Simulation summary

compound; case; theory; remark; areal density of Ti(film)–O(electrode) contacts [per nm²]; minimum d(Ti–O) across the interface (film Ti, electrode O) [angstrom]; mean separation of film Ti and electrode O atoms in contact across the interface [angstrom]; areal density of O(film)–Sr(electrode) contacts [per nm²]; minimum d(O–Sr) across the interface (film O, electrode Sr) [angstrom]; mean separation of film O and electrode Sr atoms in contact across the interface [angstrom]
tetragonal BaTiO₃(001) film (space group P4mm) between two short-circuited SrO-terminated SrRuO₃(001) electrodes; 25 cation planes thick, ending in TiO2, cubic perovskite SrRuO3 strained to fit the film, abrupt single-domain model, at the interface that the polarization points toward; r²SCAN+rVV10; not checked against measurements; 6.4; 1.83; 1.83; 25.4; 2.81; 2.81